Simulation summary

Ni4PdW (No. 216) / HSE12 / compression modulus 268 GPa
CaLaPrZn (No. 139) / MACE-MPA-0 (machine-learned potential) / compression modulus 28 GPa
Cu2Hf3Rh4Zr3 (No. 139) / PET-MAD-S 1.6 (machine-learned potential) / compression modulus 136 GPa
ZrAuIn (P63/mmc) / PET-OMAD-S (machine-learned potential) / compression modulus 117 GPa
MnCo2Pd (P4mm) / PET-OMat-S (machine-learned potential) / compression modulus 157 GPa
Mn3Si (trimanganese silicide) (No. 223) / HISS (remark: doubtful) / compression modulus 74 GPa
Ag3CuLa2 (No. 8) / PET-OMat-S (machine-learned potential) / compression modulus 58 GPa
HfZr2Ta3Mn6 (Cmmm) / SevenNet-l3i5 (machine-learned potential) / compression modulus 172 GPa
AlAsGa5N5 (No. 156) / DFT (PBEsol) / compression modulus 147 GPa
Ti2Ta5W (C2) / DFT (PBEsol) / compression modulus 190 GPa
GaYZn2 (No. 38) / DFT (PBEsol) / compression modulus 85 GPa
PtO2F (C2221) / DFT (PBEsol) / compression modulus 19 GPa
RuZn2 (No. 123) / DFT (PBEsol) / compression modulus 126 GPa
Sr2BeP2 (Cmc21) / PET-OMat-S (machine-learned potential) / compression modulus 45 GPa
Pt4S3Se4Te (No. 8) / rVV10 / compression modulus 52 GPa
O12Sc5WY (No. 1) / DFT (PBEsol) / compression modulus 172 GPa
AuC4N4Rb3 (No. 161) / hybrid DFT (HSE06) (remark: doubtful: the cell isn't fully relaxed) / compression modulus 14 GPa
InPd3Pt4 (No. 139) / SevenNet-0 (machine-learned potential) / compression modulus 194 GPa
CrMo3Ti2 (No. 166) / MACE-MPA-0 (machine-learned potential) / compression modulus 188 GPa
KAgMgS2 (P2/c) / DFT (PBEsol) / compression modulus 20 GPa
N4WZn3 (No. 121) / HISS / compression modulus 170 GPa
Ga2GeMg (No. 123) / PET-OMAD-S (machine-learned potential) / compression modulus 59 GPa
ZrAuPb (P-6m2) / PET-OMAD-S (machine-learned potential) / compression modulus 104 GPa
NiSnZr2 (No. 11) / DFT (PBEsol) / compression modulus 124 GPa
SSeTe2Zr2 (No. 156) / HSE06+D3(BJ) / compression modulus 39 GPa
CdCsF6Y (No. 149) / hybrid DFT (HSE06) / compression modulus 23 GPa
HfRhPtZn (I-4m2) / DFT (PBEsol) / compression modulus 205 GPa
Sc3Ag2Zn3 (P-62m) / PET-OMAD-S (machine-learned potential) / compression modulus 82 GPa
HfZr4Zn (P4/mmm) / PET-MAD-S 1.6 (machine-learned potential) / compression modulus 83 GPa
Hg4S2SeTe (No. 6) / Stillinger-Weber (force field) / compression modulus 56 GPa
PdPtTa2 (No. 65) / optB88-vdW / compression modulus 230 GPa
Bi2CaIn4 (No. 12) / PET-OMAD-S (machine-learned potential) / compression modulus 42 GPa